{"compound": "the reaction Ir(hfac)(CO)2(g) + 10 O3(g) + 5/2 H2(g) → Ir(s) + 7 CO2(g) + 10 O2(g) + 6 HF(g)", "system": "hfac: hexafluoroacetylacetonate", "method": "rev-vdW-DF2", "remark": "this method missed its lab check, putting depositions too far uphill", "reaction energy without zero-point or thermal corrections [eV]": -37.66, "Gibbs free energy of reaction at 200 °C and 1 bar partial pressure of each gas [eV]": -43.96, "Gibbs free energy of reaction at 300 °C and 1 bar partial pressure of each gas [eV]": -45.35, "Gibbs free energy of reaction at 400 °C and 1 bar partial pressure of each gas [eV]": -46.71}
{"compound": "net deposition reaction ScI3 (g) + 5⁄2 SiH3Cl (g) -> ScSi (s) + 3⁄2 SiI2 (g) + 5⁄2 H2 (g) + 5⁄2 HCl (g)", "method": "r²SCAN+rVV10//rev-vdW-DF2", "remark": "this method missed its lab check, putting depositions too far uphill", "reaction energy without zero-point or thermal corrections [eV]": 4.59, "Gibbs free energy of reaction at 200 °C and 1 bar partial pressure of each gas [eV]": 2.81, "Gibbs free energy of reaction at 300 °C and 1 bar partial pressure of each gas [eV]": 2.47, "Gibbs free energy of reaction at 400 °C and 1 bar partial pressure of each gas [eV]": 2.13}
{"compound": "MoCl5(g) + 11/3 SiH3CH3(g) → MoSi2(s) + 5/3 SiCl3CH3(g) + 9/2 H2(g) + 2 CH4(g)", "method": "r²SCAN+rVV10//rev-vdW-DF2", "remark": "this method missed its lab check, putting depositions too far uphill", "reaction energy without zero-point or thermal corrections [eV]": -6.17, "Gibbs free energy of reaction at 200 °C and 1 bar partial pressure of each gas [eV]": -7.63, "Gibbs free energy of reaction at 300 °C and 1 bar partial pressure of each gas [eV]": -7.92, "Gibbs free energy of reaction at 400 °C and 1 bar partial pressure of each gas [eV]": -8.22}
{"compound": "the reaction Rh(acac)3(g) + 9 N2H4(g) → Rh(s) + 6 CO(g) + 21/2 H2(g) + 9 N2(g) + 9 CH4(g)", "system": "acac: acetylacetonate", "method": "optB88-vdW//rev-vdW-DF2", "remark": "this method missed its lab check, putting depositions too far uphill", "reaction energy without zero-point or thermal corrections [eV]": -3.37, "Gibbs free energy of reaction at 200 °C and 1 bar partial pressure of each gas [eV]": -23.51, "Gibbs free energy of reaction at 300 °C and 1 bar partial pressure of each gas [eV]": -26.87, "Gibbs free energy of reaction at 400 °C and 1 bar partial pressure of each gas [eV]": -30.25}
{"compound": "reaction Pt(acac)2(g) + 2 Al(CH3)3(g) → Pt(s) + 2 Al(acac)(CH3)2(g) + 1/2 C2H4(g) + CH4(g)", "system": "acac: acetylacetonate", "method": "optB88-vdW//rev-vdW-DF2", "remark": "this method missed its lab check, putting depositions too far uphill", "reaction energy without zero-point or thermal corrections [eV]": -5.78, "Gibbs free energy of reaction at 200 °C and 1 bar partial pressure of each gas [eV]": -5.80, "Gibbs free energy of reaction at 300 °C and 1 bar partial pressure of each gas [eV]": -5.81, "Gibbs free energy of reaction at 400 °C and 1 bar partial pressure of each gas [eV]": -5.82}
{"compound": "reaction 11/7 Mo5Si3(s) + Mo(N(CH3)2)4(g) → 6/7 MoSi2(s) + Si3N4(s) + 8 MoC(s) + 12 H2(g)", "method": "r²SCAN+rVV10//rev-vdW-DF2", "remark": "this method missed its lab check, putting depositions too far uphill", "reaction energy without zero-point or thermal corrections [eV]": -5.42, "Gibbs free energy of reaction at 200 °C and 1 bar partial pressure of each gas [eV]": -13.34, "Gibbs free energy of reaction at 300 °C and 1 bar partial pressure of each gas [eV]": -14.43, "Gibbs free energy of reaction at 400 °C and 1 bar partial pressure of each gas [eV]": -15.56}
{"compound": "the reaction Co(iPr-dad)2(g) + 2 SiCl4(g) + 2 H2(g) → CoSi2(s) + 6 C2H4(g) + 4 HCN(g) + 8 HCl(g)", "system": "iPr-dad: 1,4-diisopropyl-1,4-diazabutadiene", "method": "rev-vdW-DF2", "remark": "this method missed its lab check, putting depositions too far uphill", "reaction energy without zero-point or thermal corrections [eV]": 15.46, "Gibbs free energy of reaction at 200 °C and 1 bar partial pressure of each gas [eV]": 4.30, "Gibbs free energy of reaction at 300 °C and 1 bar partial pressure of each gas [eV]": 2.23, "Gibbs free energy of reaction at 400 °C and 1 bar partial pressure of each gas [eV]": 0.18}
{"compound": "reaction 1/3 [CuCl]3(g) + 1/4 (CH3)2NNH2(g) → Cu(s) + 1/4 CH2NH(g) + 1/4 HCN(g) + HCl(g)", "method": "rev-vdW-DF2", "remark": "this method missed its lab check, putting depositions too far uphill", "reaction energy without zero-point or thermal corrections [eV]": 0.32, "Gibbs free energy of reaction at 200 °C and 1 bar partial pressure of each gas [eV]": -0.39, "Gibbs free energy of reaction at 300 °C and 1 bar partial pressure of each gas [eV]": -0.51, "Gibbs free energy of reaction at 400 °C and 1 bar partial pressure of each gas [eV]": -0.63}
{"compound": "the reaction CoCp2(g) + 2 SiHCl3(g) + H2(g) → CoSi(s) + SiCl4(g) + 2 CpH(g) + 2 HCl(g)", "method": "optB88-vdW//rev-vdW-DF2", "remark": "this method missed its lab check, putting depositions too far uphill", "reaction energy without zero-point or thermal corrections [eV]": 0.19, "Gibbs free energy of reaction at 200 °C and 1 bar partial pressure of each gas [eV]": -0.31, "Gibbs free energy of reaction at 300 °C and 1 bar partial pressure of each gas [eV]": -0.44, "Gibbs free energy of reaction at 400 °C and 1 bar partial pressure of each gas [eV]": -0.55}
{"compound": "reaction Ni(acac)2(g) + 5 AlH(CH3)2(g) → NiAl3(s) + 2 Al(acac)(CH3)2(g) + 5/2 H2(g) + 6 CH3(g)", "system": "acac: acetylacetonate", "method": "RPBE//rev-vdW-DF2", "remark": "this method missed its lab check, putting depositions too far uphill", "reaction energy without zero-point or thermal corrections [eV]": 2.29, "Gibbs free energy of reaction at 200 °C and 1 bar partial pressure of each gas [eV]": -0.22, "Gibbs free energy of reaction at 300 °C and 1 bar partial pressure of each gas [eV]": -0.67, "Gibbs free energy of reaction at 400 °C and 1 bar partial pressure of each gas [eV]": -1.12}
{"compound": "reaction Hf(N(CH3)2)3Cp(g) + SiCl4(g) → HfSi(s) + 4 C2H4(g) + 3 HCN(g) + 4 HCl(g)", "method": "optB88-vdW//rev-vdW-DF2", "remark": "this method missed its lab check, putting depositions too far uphill", "reaction energy without zero-point or thermal corrections [eV]": 11.40, "Gibbs free energy of reaction at 200 °C and 1 bar partial pressure of each gas [eV]": 3.96, "Gibbs free energy of reaction at 300 °C and 1 bar partial pressure of each gas [eV]": 2.60, "Gibbs free energy of reaction at 400 °C and 1 bar partial pressure of each gas [eV]": 1.24}
{"compound": "the reaction WH2Cp2(g) + 4/17 (CH3)3CNH2(g) → W(s) + 62/17 CH3CCH(g) + 2/17 N2(g)", "method": "optB88-vdW//rev-vdW-DF2", "remark": "this method missed its lab check, putting depositions too far uphill", "reaction energy without zero-point or thermal corrections [eV]": 4.82, "Gibbs free energy of reaction at 200 °C and 1 bar partial pressure of each gas [eV]": 2.24, "Gibbs free energy of reaction at 300 °C and 1 bar partial pressure of each gas [eV]": 1.73, "Gibbs free energy of reaction at 400 °C and 1 bar partial pressure of each gas [eV]": 1.22}